Calculated properties

With HSE06 (relaxed in HSE06), we obtain for interstitial H2 in an amorphous In–Ga–Zn oxide with atomic ratio In:Ga:Zn = 1:4:1 (averaged over sites adjacent to voids, EF at the CBM, relative to H2 gas) (remark: a learned potential made the glass; not checked against measurements) a formation energy (charge 0, where H2 stays whole) of 0.30 eV. Calculations on the gas-phase dissociation BMe(OH)⁺ → B(OH)⁺ + CH3 with ωB97M-V//ωB97X-D3(BJ) (remark: not checked against measurements) yield a dissociation energy at 0 K of 5.98 eV.